First-principles data

## A15 Mo$_{3}$Ir, Pt$_{\mathrm{Ir}}$, 12.5% Pt doping
PBEsol results
electronic DOS in a window of about ±0.4 eV centered on the Fermi energy: 1.070 states/eV per atom